Calculated properties

crystal  space group  case  functional  DOS near E_F (about ±0.4 eV) [states/eV per atom]
Ru3Pt4NiAl4  Cm, monoclinic  Cu at the Pt position (next to 3 Al and 5 Ru), site fraction 1/12  r²SCAN+SOC  0.673